Computed values

| Compound | Space group | System | Functional | Remark | Result |
|---|---|---|---|---|---|
| PdTa2Se5 | - | neutral antisite palladium on the selenium sublattice (PdSe) (next to 3 Ta) in a sheet, 32-atom cell | GGA-PBEsol | doubtful | electron work function 4.97 eV |
| CoAgAl2 | P4/mmm | - | vdW-DF-C09 | - | density of states within about 0.2 eV of the Fermi energy 0.449 states/eV per atom; Fermi-surface average of vF 4.986 10⁵ m/s; near-EF spin polarization -3.69 %; largest local magnetic moment (spin contribution) 0.341 Bohr magnetons |
| RuRh | C2 | (100) face, 9.1 Å film | GGA-PBEsol | - | mean nearest-neighbour distance 2.564 Å; slab thickness d between the centres of the outermost atoms 7.784 Å; smallest interatomic separation 2.500 Å |
| NbSnSe2S2 | P2/m | - | MACE-MPA-0 (machine-learned potential) | doubtful: it includes the strain energy of another functional's geometry | formation energy from the elements -0.58 eV/atom |
| Hf3AlN | Cmcm | (110) face, 9.5 Å film | RPBE | - | computed band gap 0.00 eV |
| Ga2CO | P3m1 | (11-20) face, 8.3 Å film | r2SCAN meta-GGA | doubtful | density of states within about 0.2 eV of the Fermi energy 0.076 states/eV per atom |
| CSi3 | P3m1 | (11-20) surface, 3.4 Å film | PBE+D3(BJ) | - | ionization energy 4.59 eV |
| ordered Sn0.5Si0.5O2 | P2_12_12 | (010) face, 9.8 Å film | DFT-LDA | - | electron affinity (EA) 5.52 eV |